Simulation summary

When γ-InSe (R3m) with As on 2% of the Se sites (3.4×10²⁰ cm⁻³) (bulk layered crystal, periodic array of neutral dopants, site beside 3 In (in its layer's lower half, along z), at the undoped r2SCAN+rVV10 lattice, a competing form, moved to the site beside 3 In (in its layer's upper half, along z), site symmetry 3m) is calculated with r²SCAN+rVV10 (remark: not checked against measurements), the energy with respect to the energetically favoured geometry of site symmetry 3m is 0.00 eV, the average As nearest-neighbor distance is 2.595 Å and the As displacement from the substitutional site is 0.16 Å.
We ran r²SCAN on Ga-site-doped InGaZnO4 (R3m, W/(W + Ga) = 4 at.%, N_W = 4.9×10²⁰ cm⁻³) (crystal with Ga and Zn in separate layers, periodic array of neutral dopants, at the undoped r2SCAN lattice, a competing form, site symmetry m) (remark: not checked against measurements) and found that its energy with respect to the energetically favoured geometry of site symmetry 3m is 0.01 eV, its average W nearest-neighbor distance is 1.978 Å, its smallest first-neighbour distance around tungsten is 1.843 Å, its longest W nearest-neighbor bond length is 2.021 Å, its W displacement from the substitutional site is 0.27 Å and its M_tot per dopant is 1.62 Bohr magnetons.